N on O's site in amorphous InGaZnO4, charge +1, as N bonded to an O, with O bonded to Ga at 1.87 Å, Ga at 1.94 Å, and N bonded to Ga at 1.93 Å, Zn at 1.98 Å, In at 2.23 Å
functional: r²SCAN
remark: a learned potential made the glass
O–N bond distance: 1.535 Å
highest harmonic LVM wavenumber of the defect in a rigid host: 752 cm⁻¹
atoms-in-molecules (AIM) charge on that oxygen atom: -0.93 e
atoms-in-molecules (AIM) charge on that nitrogen atom: -0.87 e

single N-for-O substitution in an amorphous oxide with cation composition In:Ga:Zn = 2:1:1, charge +1, as N bonded to an O, with O bonded to In at 2.22 Å, In at 2.28 Å, In at 2.42 Å, and N bonded to In at 2.13 Å, In at 2.13 Å, In at 2.15 Å
functional: r²SCAN
remark: a learned potential made the glass
O–N bond distance: 1.491 Å
highest harmonic LVM wavenumber of the defect in a rigid host: 838 cm⁻¹
atoms-in-molecules (AIM) charge on that oxygen atom: -0.88 e
atoms-in-molecules (AIM) charge on that nitrogen atom: -0.84 e

single N-for-O substitution in an amorphous oxide with cation composition In:Ga:Zn = 2:1:2, charge +1, as N bonded to an O, with O bonded to Zn at 1.93 Å, Ga at 2.04 Å, and N bonded to Ga at 1.89 Å, Zn at 1.92 Å, Zn at 1.94 Å
functional: r²SCAN
remark: a learned potential made the glass
O–N bond distance: 1.574 Å
highest harmonic LVM wavenumber of the defect in a rigid host: 766 cm⁻¹
atoms-in-molecules (AIM) charge on that oxygen atom: -0.91 e
atoms-in-molecules (AIM) charge on that nitrogen atom: -0.96 e